Sr2CaF6 (P-3m1), neutral H interstitial, 36-atom cell, from the pure elements; PET-OMat-S+D3(BJ) (machine-learned potential); defect formation energy: 2.33 eV
CuZnAl₄(100) surface (I422), slab thickness = 6.1 Å; DFT-PBEsol; mean distance to the nearest neighbour: 2.492 Å; distance between the film's outermost nuclei: 4.518 Å; shortest distance between two atoms: 2.481 Å